r2SCAN+rVV10 run on pristine (001) facet of m-HfO2, surface O atom (bonded to 4 Hf; 2.7 Å below the adsorbate-free surface's top heavy atom) beside intact adsorbed MoF6, 0.95 nm⁻² coverage (remark: the surface is metastable, as it has a lower form; partly dissociated, with a bond stretched by over 18%; at best metastable, as a reacted form is lower; a bond of the surface opens) finished: shortest bond length O-Hf = 2.05 Å, longest bond length O-Hf = 2.51 Å